LDA predicts that GeSiO4 [P21, no. 4] ((001) in-plane biaxial strain of +1%) has a longest distance from O to its first shell of neighbours of 1.744 Å and a strain normal to the (001) plane of -0.112 %.

r2SCAN gives SnSiO4 [Pmma, no. 51] a longest distance from O to its first shell of neighbours of 1.891 Å.